Calculated properties

Compound; Symmetry; Case; Method; Result; expt.
Ga₂AlAsSb₂; Cm; -; PBE; "lattice parameter a 15.92 angstrom; b lattice parameter 4.283 angstrom; lattice parameter c 10.20 angstrom"; -
ordered HfS₀.₅Se₁.₅; P3m1; bismuth incorporated on the sulfur sublattice, substitution level 1/4; r²SCAN+D3(BJ); "lattice parameter a 3.719 angstrom; lattice parameter c 12.55 angstrom; doped-site bond distance d_avg, averaged over the 3 nearest neighbours 2.992 angstrom; volume change per atom 2.784 %"; -
TaSSe; P3m1; As substituting for Se (site 4 of 4), 6.25% As; PBE+D3(BJ); "lattice parameter a 3.361 angstrom; lattice parameter c 24.61 angstrom; doped-site bond distance d_avg, averaged over the 3 nearest neighbours 2.625 angstrom; volume change per atom -0.285 %"; -
SiGe; Imm2; S substituting for Ge (site 3 of 3), 1 in 15; PBEsol; "lattice parameter a 3.923 angstrom; b lattice parameter 3.904 angstrom; lattice parameter c 16.77 angstrom; doped-site bond distance d_avg, averaged over the 4 nearest neighbours 2.487 angstrom; volume change per atom -0.140 %"; -
InGa₅Te₆; Cm; -; PBE+D3(BJ); "lattice parameter a 17.42 angstrom; b lattice parameter 4.135 angstrom; lattice parameter c 10.46 angstrom"; -
ordered Si₀.₅Sn₀.₅; I-4m2; gallium incorporated on the tin sublattice (next to 2 Si and 2 Sn), doped with 16.7% gallium; PBEsol; "lattice parameter a 4.093 angstrom; lattice parameter c 18.37 angstrom; doped-site bond distance d_avg, averaged over the 4 nearest neighbours 2.512 angstrom; volume change per atom -3.793 %"; -
HfTiN; Pmn2₁; -; PBE; "lattice parameter a 3.150 angstrom; b lattice parameter 5.199 angstrom; lattice parameter c 5.121 angstrom; ρ_calc 9.517 g/cm³; avg. NN distance r_NN 2.145 angstrom; shortest interatomic distance 2.106 angstrom"; -
ZnTe; I-4m2; I substituting for Te, under -1.2% of biaxial strain in the (001) plane, 6.25% I; PBE; "lattice parameter a 4.318 angstrom; lattice parameter c 6.354 angstrom; doped-site bond distance d_avg, averaged over the 4 nearest neighbours 2.891 angstrom; volume change per atom 1.541 %"; -
CuAlTe₂; R-3m; -; PBE; "lattice parameter a 4.012 angstrom; lattice parameter c 19.54 angstrom; ρ_calc 6.323 g/cm³; avg. NN distance r_NN 2.823 angstrom; shortest interatomic distance 2.815 angstrom"; CuAlTe2 (chalcopyrite, I-42d): density 5.5 g/cm³
CaCdPCl; Pmm2; -; PBE; "lattice parameter a 4.402 angstrom; b lattice parameter 5.158 angstrom; lattice parameter c 4.276 angstrom"; -
ilmenite-type MgSnO₃; R-3; -; PBEsol; "lattice parameter a 5.280 angstrom; lattice parameter c 14.11 angstrom; ρ_calc 5.588 g/cm³; avg. NN distance r_NN 2.044 angstrom; shortest interatomic distance 2.040 angstrom"; a = 5.234 Å (rhombohedral)
ordered Si₀.₅Ge₀.₂₅Sn₀.₂₅; R3m; -; PBEsol; "lattice parameter a 4.085 angstrom; lattice parameter c 20.00 angstrom; ρ_calc 4.265 g/cm³; avg. NN distance r_NN 2.424 angstrom; d_min (non-H atoms only) 2.342 angstrom"; -
ordered Ta₀.₅Nb₀.₅C; P-3m1; -; PBEsol; "lattice parameter a 3.110 angstrom; lattice parameter c 5.523 angstrom; ρ_calc 10.69 g/cm³; avg. NN distance r_NN 2.258 angstrom; shortest interatomic distance 2.250 angstrom"; -
ordered Sn₀.₅Ge₀.₅Se₂; I-4; iron incorporated on the tin sublattice, substitution level 1/5; PBE; "lattice parameter a 6.172 angstrom; lattice parameter c 9.800 angstrom; doped-site bond distance d_avg, averaged over the 4 nearest neighbours 2.334 angstrom; volume change per atom -2.814 %"; -
ordered Zn₀.₅Cd₀.₅CO₃; R-3; gallium incorporated on the carbon sublattice, doped with 12.5% gallium; PBEsol; "lattice parameter a 4.870 angstrom; doped-site bond distance d_avg, averaged over the 3 nearest neighbours 1.763 angstrom; volume change per atom 2.941 %"; -
ordered W₀.₂₅Mo₀.₇₅; Immm; tantalum incorporated on the molybdenum sublattice (next to 6 Mo and 2 W), doped with 6.67% tantalum; PBEsol; "lattice parameter a 3.143 angstrom; b lattice parameter 4.442 angstrom; lattice parameter c 8.904 angstrom; doped-site bond distance d_avg, averaged over the 8 nearest neighbours 2.739 angstrom; volume change per atom 0.608 %"; -